Computed values

r2SCAN meta-GGA gives Ti2N2F (I4/mmm) a resistivity at 300 K of 38.7 μΩ cm.
r2SCAN meta-GGA predicts that cubic perovskite BaNbO3 (#221) has a contrast of the reflectance between polarisations at 633 nm of 0 points and a redness a* less yellowness b* of 35.6.
Boltzmann equation in PET-MAD, on a structure that the potential relaxed and DFT didn't, with La's mass set to 175 gives La2Sn2O7 (#227) (temperature: 300, grain: 20, mass of: La, mass: 175.0) a share of the lattice thermal conductivity that is tunnelling between modes at 300 K by the Boltzmann equation in a learned potential, with one element's mass changed of 8.38 %, a share of the heat-carrying phonons' scattering that is by four-phonon collisions at 300 K by the Boltzmann equation in a learned potential, with one element's mass changed of 15.1 %, a free path beyond which half of the heat is carried at 300 K by the Boltzmann equation in a learned potential, with one element's mass changed of 62.4 nm, a lattice thermal conductivity along a at 300 K by the Boltzmann equation in a learned potential, with one element's mass changed of 5.56 W/(m K), a lattice thermal conductivity along b at 300 K by the Boltzmann equation in a learned potential, with one element's mass changed of 5.56 W/(m K) and a lattice thermal conductivity along c at 300 K by the Boltzmann equation in a learned potential, with one element's mass changed of 5.56 W/(m K).
r2SCAN meta-GGA gives Sc4SiS2 (#63) a width of the hyperbolic range of photon energy of 0.00 eV, a chroma C* of 2, a lightness L* of 69.4, a redness a* of -2, a yellowness b* of -1 and a least plasma energy over polarisations of 1.97 eV.
r2SCAN meta-GGA predicts that Zr3AlC2 MAX phase (P63/mmc) has a bulk modulus of 150 GPa.
r2SCAN meta-GGA predicts that Ca10Al6Ge9 (#166) has an energy of formation of -0.64 eV per atom.
Boltzmann equation in the hybrid HSE06 gives MgHfO3 (R3c) a share of the lattice thermal conductivity that is tunnelling between modes at 300 K by the Boltzmann equation in HSE06 of 2.41 %, a ratio of the best direction's lattice thermal conductivity to the worst's at 300 K by the Boltzmann equation in HSE06 of 1.21, a lattice thermal conductivity in HSE06 at 300 K in the worst direction of 10.9 W/(m K), a mean width of the phonons, as a share of their frequency, at 300 K by the Boltzmann equation in HSE06 of 1.37 % and a mean lattice thermal conductivity at 300 K by the Boltzmann equation in HSE06 of 11.69 W/(m K).
a photodiode's simulation (drift-diffusion, with HSE06's gap and AMSET on r²SCAN's bands) predicts that Na4ZnTeO6 (#5) has a photodiode bandwidth of 2.43 GHz, a bandwidth-efficiency product of 2.43 GHz, a saturation current density of 124.5 A/cm² and a quantum efficiency at 248 nm of 100 %.
r2SCAN meta-GGA predicts that RuCu2Ga7 (#128) has a density of 7.76 g/cm³, an energy above competing phases of 42 meV/atom, a cohesive energy of 3.57 eV/atom and a states at Fermi level of 0.25 per eV per atom.
r2SCAN meta-GGA gives a (0001)-oriented ZnTi3N2 surface (#194) a surface energy of 1.92 J/m².
r2SCAN meta-GGA gives Sr5Ag2O8 (Immm) a volume of 16.2 Å³ per atom.
r²SCAN+U gives Mg30MnCrO32 (#123) (remark: without scattering by spins) a lattice thermal conductivity along a at 300 K by the Boltzmann equation in r2SCAN+U of 24.27 W/(m K), a lattice thermal conductivity along b at 300 K by the Boltzmann equation in r2SCAN+U of 24.27 W/(m K), a lattice thermal conductivity along c at 300 K by the Boltzmann equation in r2SCAN+U of 21.68 W/(m K), a lattice thermal conductivity in its best direction at 300 K by the Boltzmann equation in r2SCAN+U of 24.27 W/(m K) and a mean lattice thermal conductivity with one isotope of each element at 300 K by the Boltzmann equation in r2SCAN+U of 24.15 W/(m K).
r2SCAN meta-GGA gives TbCoSi3 (I4mm) a ratio of the second-greatest to the greatest of the three principal plasma energies of 1, a share of sunlight that a flat surface absorbs of 43 %, a transmittance of daylight through a film 200 nm thick of 0.00 %, a plasmonic quality −ε1/ε2 at 555 nm of 0.00, a reflectance at 555 nm of 55 % and a contrast of the reflectance between polarisations at 555 nm of 5 points.
r2SCAN meta-GGA predicts that Ba3Bi5O12 (#230) has a net moment of 0.00 μB per atom.
r2SCAN meta-GGA gives a (100)-oriented chalcopyrite ZnSiAs2 surface (#122) a surface energy of 0.91 J/m².
r2SCAN meta-GGA gives a (100)-oriented Mn6RhPt surface (#123) a surface energy of 1.98 J/m².
r2SCAN meta-GGA gives Sc6MoO12 (#148) a shear modulus of 80 GPa and a Young's modulus of 209 GPa.
Boltzmann equation in r²SCAN+U, with V's mass set to 69.7 predicts that Ga4V2O9 (#165) (temperature: 300, mass of: V, mass: 69.7) has a mean width of the phonons, as a share of their frequency, at 300 K by the Boltzmann equation in r2SCAN+U, with one element's mass changed of 2.97 %, a share of the lattice thermal conductivity that is tunnelling between modes at 300 K by the Boltzmann equation in r2SCAN+U, with one element's mass changed of 16.81 %, a share of the heat-carrying phonons' scattering that is by four-phonon collisions at 300 K by the Boltzmann equation in r2SCAN+U, with one element's mass changed of 4.8 % and a free path beyond which half of the heat is carried at 300 K by the Boltzmann equation in r2SCAN+U, with one element's mass changed of 22.2 nm.
r2SCAN meta-GGA gives VMo3 (Fm-3m) a bulk modulus of 258 GPa.
r2SCAN meta-GGA predicts that UPu6O12 (#148) has a calculated band gap of 0.00 eV.
r²SCAN+U predicts that Cu2HgO4 (#88) has a net moment of 0.00 μB per atom.
PBEsol+DMFT at 600 K, paramagnetic, with an assumed rate for phonons predicts that bilayer manganite Sr2NdMn2O7 has a resistivity at 600 K by DMFT of 822 μΩ cm and a Seebeck coefficient at 600 K by DMFT of -14.2 μV/K.
PBE0 predicts that Na2TiNbSi2O8(PO4) (#9) has a static permittivity of 12.0.
r2SCAN meta-GGA gives a (112)-oriented LaIr2Al2 surface (#129) a surface energy of 1.52 J/m².